amorphous (ZrO2)0.802(La2O3)0.15(Ta2O5)0.048 was studied in r²SCAN+rVV10 (remark: a learned potential made the glass), where its density equals 5.96 g/cm³.
Within r²SCAN+rVV10, amorphous (TiO2)0.429(HfO2)0.381(Nb2O5)0.19 (remark: a learned potential made the glass) is found to have a density of 5.707 g/cm³, a Young's modulus of 102.893 GPa, a mean coordination of the cations of 5.824, a mean bond length of 2.009 Å and a formation energy of -3.263 eV/atom.
amorphous Sb38As15Se47 was studied in r²SCAN+rVV10 (remark: a learned potential made the glass), where its density equals 5.251 g/cm³, its Young's modulus equals 20.751 GPa, its mean coordination equals 2.630, its mean bond length equals 2.640 Å and its formation energy equals -0.105 eV/atom.
Within r²SCAN+rVV10, amorphous (SiO2)0.551(Al2O3)0.232(Y2O3)0.217 (remark: a learned potential made the glass) is found to have a density of 3.567 g/cm³, a Young's modulus of 101.014 GPa, a mean coordination of the cations of 4.892, a mean bond length of 1.958 Å and a formation energy of -3.318 eV/atom.
Within r²SCAN+rVV10, amorphous (ZrO2)0.92(HfO2)0.08 (remark: a learned potential made the glass) is found to have a density of 5.83 g/cm³.
Within r²SCAN+rVV10, amorphous (Bi2O3)0.492(WO3)0.305(Nb2O5)0.102(Ta2O5)0.102 (remark: a learned potential made the glass) is found to have a density of 7.52 g/cm³.
amorphous Ga24Sb12Se64 was studied in r²SCAN+rVV10 (remark: a learned potential made the glass), where its density equals 4.829 g/cm³, its Young's modulus equals 26.733 GPa, its mean bond length equals 2.489 Å and its formation energy equals -0.405 eV/atom.
Within r²SCAN+rVV10, amorphous (SiO2)0.67(CaO)0.249(B2O3)0.081 (remark: a learned potential made the glass) is found to have a density of 2.453 g/cm³, a Young's modulus of 61.423 GPa, a mean coordination of the cations of 4.309, a mean bond length of 1.842 Å and a formation energy of -3.000 eV/atom.
amorphous (In2O3)0.835(SiO2)0.165 was studied in r²SCAN+rVV10 (remark: a learned potential made the glass), where its density equals 6.52 g/cm³.
Within r²SCAN+rVV10, amorphous Si0.8Al0.2O0.271N1.086 (remark: a learned potential made the glass) is found to have a density of 2.97 g/cm³.
Within r²SCAN+rVV10, amorphous Sb23Ge10Se67 (remark: a learned potential made the glass) is found to have a density of 4.81 g/cm³.
Within r²SCAN+rVV10, amorphous (SiO2)0.42(HfO2)0.32(GeO2)0.26 (remark: a learned potential made the glass; the cells have voids) is found to have a density of 4.63 g/cm³.
amorphous Si87Li13 oxide was studied in r²SCAN+rVV10 (remark: a learned potential made the glass), where its density equals 2.242 g/cm³, its Young's modulus equals 64.901 GPa, its mean coordination of the cations equals 3.897, its mean bond length equals 1.658 Å and its formation energy equals -2.929 eV/atom.
amorphous Ge30Te40Se30 (at.%) was studied in r²SCAN+rVV10 (remark: a learned potential made the glass), where its density equals 4.883 g/cm³, its Young's modulus equals 17.485 GPa, its mean coordination equals 2.620, its mean bond length equals 2.538 Å and its formation energy equals -0.050 eV/atom.
amorphous Zr58Pd8N34 was studied in r²SCAN (remark: a learned potential made the glass; some cells are partly ordered), where its density equals 6.85 g/cm³.
amorphous Hf81Y19 oxide was studied in r²SCAN+rVV10 (remark: a learned potential made the glass), where its density equals 8.682 g/cm³, its Young's modulus equals 141.584 GPa, its mean coordination of the cations equals 6.446, its mean bond length equals 2.146 Å and its formation energy equals -3.762 eV/atom.
Within r²SCAN+rVV10, amorphous Ge30Sb10Se60 (at.%) (remark: a learned potential made the glass) is found to have a density of 4.65 g/cm³.
Within a learned potential, amorphous (Al2O3)0.484(SiO2)0.333(Y2O3)0.103(TiO2)0.079 is found to have a density of 3.142 g/cm³, a number density of 79.785 atoms/nm³ and a mean coordination of the cations of 4.654.
amorphous Fe51Co35Ta14 was studied in r²SCAN (remark: a learned potential made the glass; some cells are partly ordered), where its density equals 9.94 g/cm³.
Within r²SCAN+rVV10, amorphous (SiO2)0.605(MgO)0.369(Al2O3)0.026 (remark: a learned potential made the glass) is found to have a density of 2.627 g/cm³, a Young's modulus of 86.851 GPa, a mean coordination of the cations of 4.312, a mean bond length of 1.800 Å and a formation energy of -2.973 eV/atom.
Within r²SCAN, amorphous Fe62Ni5B33 (remark: a learned potential made the glass) is found to have a density of 7.13 g/cm³.
Within r²SCAN+rVV10, amorphous (HfO2)0.641(ZrO2)0.254(La2O3)0.105 (remark: a learned potential made the glass) is found to have a density of 7.75 g/cm³.
Within r²SCAN+rVV10, amorphous Si0.95Ca0.05O0.743N0.805 (remark: a learned potential made the glass) is found to have a density of 2.84 g/cm³.
amorphous Sb38Te46Se16 was studied in r²SCAN+rVV10 (remark: a learned potential made the glass), where its density equals 5.684 g/cm³, its Young's modulus equals 19.088 GPa, its mean coordination equals 2.633, its mean bond length equals 2.833 Å and its formation energy equals -0.049 eV/atom.
amorphous Ga27Si19Sb8Te46 was studied in r²SCAN+rVV10 (remark: a learned potential made the glass), where its density equals 5.013 g/cm³, its Young's modulus equals 35.469 GPa, its mean coordination equals 3.260, its mean bond length equals 2.614 Å and its formation energy equals -0.111 eV/atom.
Within r²SCAN, amorphous Fe70Nb8P22 (remark: a learned potential made the glass) is found to have a density of 7.193 g/cm³, a mean coordination of 12.147, a mean bond length of 2.598 Å and a formation energy of -0.176 eV/atom.
Within r²SCAN+rVV10, amorphous Al73Ge27 oxide (remark: a learned potential made the glass) is found to have a density of 3.67 g/cm³.
Within r²SCAN+rVV10, amorphous Hf46La34Al20 oxynitride with 12% N (remark: a learned potential made the glass) is found to have a density of 7.294 g/cm³, a Young's modulus of 122.596 GPa, a mean coordination of the cations of 5.930, a mean bond length of 2.223 Å and a formation energy of -3.379 eV/atom.
amorphous Hf38Si32Y30 oxynitride with 24% N was studied in r²SCAN+rVV10 (remark: a learned potential made the glass), where its density equals 6.238 g/cm³, its Young's modulus equals 129.652 GPa, its mean coordination of the cations equals 5.500, its mean bond length equals 2.089 Å and its formation energy equals -3.032 eV/atom.
amorphous (ZrO2)0.586(ZnO)0.366(Al2O3)0.047 was studied in r²SCAN+rVV10 (remark: a learned potential made the glass), where its density equals 5.334 g/cm³, its Young's modulus equals 124.854 GPa, its mean coordination of the cations equals 5.522, its mean bond length equals 2.065 Å and its formation energy equals -3.046 eV/atom.
amorphous Ge32Sb11Te57 was studied in r²SCAN+rVV10 (remark: a learned potential made the glass), where its density equals 5.631 g/cm³, its Young's modulus equals 26.470 GPa, its mean coordination equals 2.844, its mean bond length equals 2.772 Å and its formation energy equals 0.040 eV/atom.
amorphous Si90Ti10 oxide was studied in r²SCAN+rVV10 (remark: a learned potential made the glass), where its density equals 2.336 g/cm³, its Young's modulus equals 66.023 GPa, its mean coordination of the cations equals 4.035, its mean bond length equals 1.641 Å and its formation energy equals -3.000 eV/atom.